Task: estimate the r2SCAN result for Nb-site Rh (Rh_Nb) in ferroelectric LiNbO3 (remark: this charge state isn't settled).
Answer: nearest-neighbour Rh–O distance, charge state +4 1.82 Å and Rh dopant offset from the lattice site at q = +4 0.60 Å

Q: What does HSE06 give for Ga-site Sn adjacent to a vacancy on the Zn sublattice (Sn_Ga–V_Zn) in monoclinic InGaZnO4 [P2/m, no. 10] (with its cations ordered, net spin 1 μB at charge 0 and 0 μB at charge -1) (remark: one charge is never the lowest (negative U); such energies were too low in their lab check)?
A: The vertical emission energy for radiative electron capture at charge state 0 is 1.03 eV, the vertical excitation energy from the defect level to the CBM, initial charge state -1 is 2.93 eV, the vertical PL energy, valence band hole captured by the defect at q = -1 is 0.09 eV and the optical ionization energy (vertical) for hole detrapping from charge 0 is 1.99 eV.

Q: What does r2SCAN+rVV10 give for Re4/Ag(111) (lowest form found, unreacted with the surface) (remark: this method missed its lab check)?
A: The binding energy per atom relative to isolated adatoms (positive = bound) is 2.51 eV, the energy required to detach a single atom from the cluster onto the bare surface as an isolated adatom is 3.80 eV, the E_form per atom (vs. bulk metal) is 3.23 eV, the mean adsorption energy per atom relative to free atoms (positive = exothermic) is 4.73 eV and the E_frag (2 + 2 atoms, fragments adsorbed) is 4.70 eV.

Q: What does r2SCAN give for a Ga atom (bonded to 5 O; 3.93 Å from the defect) at an O vacancy holding one H (charge -1; as H on metal; the missing O was bonded to 1 In and 2 Ga; nearest metals Ga at 1.6 Å, In at 1.7 Å, Ga at 2.1 Å, Ga at 3.2 Å and Ga at 3.8 Å) in a-In-Ga-O (cation ratio In:Ga = 1:2) (remark: not checked against measurements; a learned potential made the glass; metals trap two of the electrons, and in HSE06 such forms are almost never as stable as charge +1; without the cell's charged background, about 0.2 eV higher per unit of positive charge; with the core hole its sign may differ)?
A: The initial-state Ga 1s core-level binding energy shift relative to the Ga average in the defect-free film is -0.20 eV and the initial-state ΔBE(Ga 1s) vs. the same atom without the defect is -0.15 eV.